According to r²SCAN, hexagonal lanthanum(III) oxide (P-3m1) (applied [0001]–[11-20] shear of +3.6%) has an energy relative to the unstrained structure of 4.253 meV/atom and a shear stress σs of 2.302 GPa.
At the PBEsol level, STeZn2 (P3m1) (-1.2% (11-20) biaxial strain) shows an energy relative to the unstrained structure of 2.339 meV/atom and an average in-plane stress (σxx + σyy)/2 (tensile > 0) of -1.329 GPa.
At the r²SCAN level, Hg2S5SeZn4 (R3m) (-1% (0001) biaxial strain) shows an energy relative to the unstrained structure of 1.616 meV/atom and an average in-plane stress (σxx + σyy)/2 (tensile > 0) of -1.188 GPa.
At the r²SCAN level, Al4As4BSb (I-4m2) (applied [100]–[001] shear of +3%) shows an energy relative to the unstrained structure of 3.409 meV/atom and a shear stress σs of 1.640 GPa.
According to r²SCAN, rhombohedral barium bismuth oxide (applied [1-100]–[0001] shear of +1.12%) (remark: doubtful: the cells may differ in a second way, such as a distortion that only some of them made, so their differences needn't come from the stated change) has an energy relative to the unstrained structure of -0.296 meV/atom and a shear stress σs of 0.259 GPa.
According to MACE-MPA-0 (machine-learned potential), B2BaO6Pb (R-3) (+3% (10-10) biaxial strain, out-of-plane dimension fixed) has an energy relative to the unstrained structure of 13.41 meV/atom and an average in-plane stress (σxx + σyy)/2 (tensile > 0) of 4.629 GPa.
According to r²SCAN, GaInLi2Se4 (I-4) (+2% [001] uniaxial strain) has an energy relative to the unstrained structure of 0.838 meV/atom and a uniaxial tensile stress (negative in compression) of 0.559 GPa.
At the PET-OMAD-S+D3(BJ) (machine-learned potential) level, strontium metatantalate (SrTa2O6) (C2/m) (applied [100]–[010] shear of +2.4%) shows an energy relative to the unstrained structure of 1.098 meV/atom and a shear stress σs of 1.028 GPa.
At the PBEsol level, Mg2O3Zn (I4/mmm) (+1.6% [001] uniaxial strain) shows an energy relative to the unstrained structure of 1.376 meV/atom and a uniaxial tensile stress (negative in compression) of 3.183 GPa.
At the PBEsol+D3(BJ) level, Cs2Al2P2S (C2/m) (+2% biaxial strain in the (001) plane, other dimensions held) shows an energy relative to the unstrained structure of 5.899 meV/atom and an average in-plane stress (σxx + σyy)/2 (tensile > 0) of 1.776 GPa.
According to PET-MAD-S 1.6+D3(BJ) (machine-learned potential), AlGa3P4 (P3m1) (+1.8% shear strain between [0001] and [1-100]) has an energy relative to the unstrained structure of 0.878 meV/atom and a shear stress σs of 0.757 GPa.
At the PET-OMAD-S (machine-learned potential) level, AlInSb2 (R3m) (+0.8% [11-20] uniaxial strain) shows an energy relative to the unstrained structure of 0.382 meV/atom and a uniaxial tensile stress (negative in compression) of 0.493 GPa.
According to PET-OMat-S+D3(BJ) (machine-learned potential), chalcopyrite CuGaSe2 (I-42d) (+0.75% biaxial strain in the (110) plane) has an energy relative to the unstrained structure of 0.956 meV/atom and an average in-plane stress (σxx + σyy)/2 (tensile > 0) of 0.919 GPa.
According to PET-OMAD-S (machine-learned potential), TaNbCo4Al6 (I4/mmm) (+1% biaxial strain in the (100) plane) has an energy relative to the unstrained structure of 2.343 meV/atom and an average in-plane stress (σxx + σyy)/2 (tensile > 0) of 2.836 GPa.
According to SCAN+rVV10, germanium carbide (GeC) (R-3m) (-1% (0001) biaxial strain) has an energy relative to the unstrained structure of 3.637 meV/atom and an average in-plane stress (σxx + σyy)/2 (tensile > 0) of -5.040 GPa.
According to PBEsol, CsH5K4 (C2/m) (-1.5% (001) biaxial strain) has an energy relative to the unstrained structure of 1.022 meV/atom and an average in-plane stress (σxx + σyy)/2 (tensile > 0) of -0.469 GPa.